First-principles data

At the B3LYP-D4/C-PCM with 12 explicit outer waters level, the neutral complex [Ag(C$_{2}$H$_{4}$NO$_{2}$)(H$_{2}$O)$_{2}$] in water (T-shaped, singlet, ligand bound by 1 amine N; ligand, in any protonation state: glycinate) shows a mean Ag–N_amine distance of 2.173 Å, an average Ag–OH₂ bond length of 2.465 Å, a no. of H-bonds donated to outer H₂O of 4 and a hydrogen-bond number N$_{HB}$ (donor: outer waters, acceptor: solute) of 6.

At the B3LYP-D4/C-PCM with 12 explicit outer waters level, Ag(NH$_{2}$OH)$_{2}$(H$_{2}$O)$_{2}$⁺ (aq) (seesaw, singlet, ligand bound by 2 amine N, protonated at O on N ×2; ligand, in any protonation state: hydroxylamine) shows a mean Ag–N_amine distance of 2.197 Å, an average Ag–OH₂ bond length of 2.811 Å, a no. of H-bonds donated to outer H₂O of 6 and a hydrogen-bond number N$_{HB}$ (donor: outer waters, acceptor: solute) of 5.